| formula | space group | theory | remark | alloy formation enthalpy from the R-3c parent compounds CdCO3 and ZnCO3 [meV per atom] |
|---|---|---|---|---|
| ordered Zn0.5Cd0.5CO3 | R-3 | r²SCAN | doubtful: it includes the strain energy of another functional's geometry | -1.348 |